crystal; symmetry; system; functional; remark; result
HfO2; Pca21; N–Sr complex (N_O–Sr_Hf), charge +2, at a 3-fold site of O, C1 symmetry, local vibrational mode: the 2nd highest of 2, an asymmetric O-N-O stretch; DFT (r2SCAN); its lab check passed, but had no case like this; "harmonic ¹⁴N → ¹⁵N isotope shift for the defect N atom -18.1 cm⁻¹; ¹⁶O → ¹⁸O isotope shift of the harmonic frequency for an O atom 1.37 Å from the defect N atom -15.7 cm⁻¹"
CuAu-type In0.5Ga0.5As; -; vacancy–H complex (V_As–H_i), In and Ga in alternate (001) planes (the real alloy is mostly random), charge +2, C2v symmetry, local vibrational mode: the 3rd highest of 3, a bend or wag of H across its bonds to In and In; DFT (r2SCAN); the structure may be metastable in r2SCAN; "H→D isotope shift of the defect's harmonic vibrational frequency -161.1 cm⁻¹; harmonic H/D frequency ratio with the defect's H replaced by D 1.407"
baddeleyite (ZrO2); -; C–Ga complex (C_O–Ga_Zr), charge +1, at a 3-fold site of O, C1 symmetry, local vibrational mode: the highest of 2; DFT (r2SCAN); "its lab check passed, but had no case like this; the structure may be metastable in r2SCAN"; harmonic isotope shift ν(¹³C) − ν(¹²C) for substitution of the defect C atom -26.3 cm⁻¹
wurtzite GaN; P63mc; B–N complex (B_Ga–N_i), charge +1, Cs symmetry, local vibrational mode: the 6th highest of 8, in a phonon gap; DFT (r2SCAN); its lab check passed, but had no case like this; "harmonic ¹⁴N → ¹⁵N isotope shift for the defect N atom -1.1 cm⁻¹; Δω_harm (¹¹B→¹⁰B at defect B) 3.1 cm⁻¹"
alpha-Al2O3; R-3c; Mg–N complex (Mg_Al–N_O), charge +1, C1 symmetry, local vibrational mode: the only one, mainly a stretch of O-N; DFT (r2SCAN); "its lab check passed, but had no case like this; may lie within the host's longitudinal optical band"; ²⁴Mg → ²⁶Mg isotope shift of the harmonic frequency (defect Mg atom substituted) -0.9 cm⁻¹
c-In2O3; -; Si–Zn complex (Si_In–Zn_In), charge 0, C1 symmetry, local vibrational mode: the 2nd highest of 4 found about its light atoms, mainly a stretch of O-Si; DFT (r2SCAN); "its lab check passed, but had no case like this; the structure may be metastable in r2SCAN"; "isotopic shift Δν in the harmonic approximation (³⁰Si relative to ²⁸Si at the Si atom of the defect) -4.8 cm⁻¹; ¹⁶O → ¹⁸O isotope shift of the harmonic frequency for an O atom 1.69 Å from the defect Si atom -14.6 cm⁻¹"